DFT results

1. ZnO (zinc oxide), Li interstitial complexed with a N-on-O substitution (Li_i–N_O), charge +1, spin 1/2, about Cs symmetry, nucleus: Zn with 3 O at 1.97 to 2.00 Å and 1 N at 1.98 Å, 1.98 Å from the atom with the most spin: HSE06 eQV_zz/h (⁶⁷Zn) 10.4 MHz, nuclear quadrupole coupling asymmetry η 0.08, net spin within the atom's Voronoi cell 0.024 electrons, integrated s spin density inside the atomic PAW sphere -0.002 electrons, p-projected spin magnetization within the atom's PAW sphere 0.004 electrons, integrated d spin density inside the atomic PAW sphere 0.023 electrons